{"formula": "c-boron nitride", "case": "Ca(B), growth conditions chosen to minimise the dopant's formation energy, chemical potentials of -1.61 eV (Ca) and -1.6 eV (B) referenced to the elements", "xc": "r²SCAN with HSE06 band edges + a polaron self-interaction correction", "remark": "not converged with the cell's size; not checked against measurements", "formation energy in the 0 charge state with the Fermi level at the valence band maximum [eV]": 11.16}
{"formula": "YAl3N4", "sg": "#8", "case": "Pd(Al), ordered alloy, lattice site 2a, coordination shell N ×4 at avg. 1.95 Å, best-case growth for forming this defect, Δμ(Pd) = -0.22 eV, Δμ(Al) = -2.23 eV w.r.t. the pure elements", "xc": "r²SCAN with HSE06 band edges", "remark": "the host itself is unstable; the chemical potentials are unsure; an unsure finite-size correction; not checked against measurements", "formation energy in the +3 charge state with the Fermi level at the valence band maximum [eV]": 1.46}